DFT results

MoO$_6$Zn$_3$ (space group R3), +1% biaxial strain in the (0001) plane by HSE06 → calculated smallest direct gap 3.273 eV